According to HSE06 hybrid DFT, Au3Sn3BiSb2 (P1) (remark: doubtful: it includes the strain energy of another functional's geometry) has an enthalpy of mixing ΔH<sub>mix</sub> from the R3 end members AuSnSb and AuSnBi of -0.450 meV per atom.